DFT results

- diamond cubic elemental silicon, V$_\text{Si}$–C$_\text{Si}$ pair, charge -1, spin 1/2, about Cs symmetry, nucleus: Si with 4 Si at 2.34 to 2.38 Å, 5.91 Å from the atom with the most spin, mean of 2 alike: HSE06 (remark: the isotropic part lacks core polarization) ²⁹Si A-tensor principal component of least magnitude -14.3 MHz, median-magnitude eigenvalue of A(²⁹Si) -14.5 MHz, largest-magnitude principal value of the ²⁹Si hyperfine tensor -24.6 MHz
- beta-trisilicon tetranitride, Ti$_\text{i}$, charge 0, spin 1, about Ci symmetry, nucleus: Si with 4 N at 1.72 to 1.75 Å, 2.8 Å from the atom with the most spin, mean of 2 alike: HSE06 (remark: this charge is never the stable one; the isotropic part lacks core polarization) ²⁹Si A-tensor principal component of least magnitude 0.23 MHz, median-magnitude eigenvalue of A(²⁹Si) 0.86 MHz, largest-magnitude principal value of the ²⁹Si hyperfine tensor -2.98 MHz
- 4H-carborundum (P6$_{3}$mc), O$_\text{i}$–F$_\text{C}$ pair, 4H polytype, charge 0, spin 1/2, on the quasi-cubic site of C, about Cs symmetry, nucleus: Si with 4 C at 1.89 to 1.91 Å, 3.15 Å from the atom with the most spin: HSE06 (remark: probably depends on the cell's size; the isotropic part lacks core polarization) ²⁹Si A-tensor principal component of least magnitude -105 MHz, median-magnitude eigenvalue of A(²⁹Si) -105 MHz, largest-magnitude principal value of the ²⁹Si hyperfine tensor -107 MHz
- alpha-quartz silicon(IV) oxide (P3$_{2}$21), Au$_\text{i}$, charge +2, spin 1/2, about C2 symmetry, nucleus: Si with 4 O at 1.57 to 1.70 Å, 2.88 Å from the atom with the most spin, mean of 2 alike: HSE06 (remark: the isotropic part lacks core polarization) ²⁹Si A-tensor principal component of least magnitude 4.78 MHz, median-magnitude eigenvalue of A(²⁹Si) 5.22 MHz, largest-magnitude principal value of the ²⁹Si hyperfine tensor 6.05 MHz